Computed values

formula; space group; case; method; remark; result; observed
strontium dioxide; Cmcm; +2% biaxial strain parallel to (001), zero out-of-plane strain; PBEsol; -; "min. optical phonon freq. at Γ (imag. as negative) 106.7 cm^-1; orientationally averaged electronic relative permittivity εr,∞ 2.807; direction-averaged n(0) 1.675"; -
VNbY2O8; I-4; -; PBEsol; -; formation energy per atom -3.2 eV atom⁻¹; -
NiPdIn2; P4/mmm; applied [001]–[100] shear of +6.75%; LDA; without LO-TO splitting; ω_max(Γ) 221 cm^-1; -
LuSbO4; C2/m; -; SCAN+rVV10; -; electron effective mass m* 0.49 mₑ; -
HgK2Rb2P2; R-3m; -; r2SCAN; -; electron effective mass m* 0.31 mₑ; -
TlLi2SbBr6; R-3; -; r2SCAN; doubtful; electron effective mass m* 0.65 mₑ; -
Ca2AuBi; Fm-3m; -2.25% biaxial strain in the (001) plane, other dimensions held; HSE06; -; calculated bandgap energy 0.0 eV; -
B1 cadmium monosulfide; -; uniaxial strain ∥ [110]: +1%, transverse dimensions constant; N12; -; calculated bandgap energy 0.4 eV; unstrained CdS (greenockite, P63mc): band gap = 2.4 eV